Simulation summary

- SnIrSe (#14): r2SCAN+rVV10 calculated density 10.61 g/cm^3, energy above the convex hull of competing phases 60 meV per atom, E$_{coh}$ 4.95 eV/atom
- Sr$_9$Sn$_3$O$_2$ (#164): r²SCAN calculated density 4.57 g/cm^3, energy above the convex hull of competing phases 49 meV per atom, E$_{coh}$ 3.58 eV/atom
- Ca7FeRu16O48 (P-31m), (0001) surface: r²SCAN (remark: may be polar) surface energy per unit area 1.01 J/m2
- BaCa15Ge16O48 (Cm), (010) surface: r²SCAN surface energy per unit area 1.26 J/m2
- ScWO$_4$ (#2): r²SCAN net magnetization 0.00 μ_B/atom
- Sc$_4$CS$_2$ (#166): r2SCAN+rVV10 net magnetization 0.20 μ_B/atom
- Ta6CN2 (P-31m): r²SCAN calculated density 15.47 g/cm^3, energy above the convex hull of competing phases 21 meV per atom, E$_{coh}$ 8.08 eV/atom, density of states at the Fermi energy 0.30 per eV per atom
- Pb$_7$MgAl$_{16}$Te$_{32}$ (#97): HSEsol (remark: with spin-orbit coupling) energy above the convex hull of competing phases 27 meV per atom
- RaCrO4 (I41/a): r²SCAN formation energy from the elements -2.53 eV/atom
- AgB$_3$O$_5$ (#33): r²SCAN shear modulus 59 GPa, Young's modulus (Y) 153 GPa
- Ca$_3$PbTi$_4$O$_{12}$ (#6), neutral Ti monovacancy, Ti-rich: r²SCAN formation enthalpy 12.10 eV
- A15 Mo$_3$Os (#223), (321) face: r2SCAN+rVV10 surface energy per unit area 3.57 J/m2